- one excess H2O in molecular or dissociated (2 OH) form in a-InGaZnO (In/Ga/Zn = 2/1/3), at a site beside a void where it rests at charge 0 as two hydroxyls, with O bonded to Zn at 1.97 Å, Zn at 2.08 Å, In at 2.26 Å, and O bonded to Ga at 1.84 Å, Zn at 2.04 Å, Fermi level at the conduction band minimum, against water vapour: DD-PBE0 (remark: a learned potential made the glass; not checked against measurements, and a related check on crystals missed; without dispersion; one site in one model) charged-state formation energy (q = 0) -0.79 eV
- gas-phase TS for protolytic formation of BBr2OCHO from BBr3 and HCOOH with release of HBr, reaction path with 2S+1 = 1: ωB97X-D3(BJ) absolute frequency of the imaginary mode 369 cm⁻¹, Hirshfeld fragment charge (first reactant) -0.10 e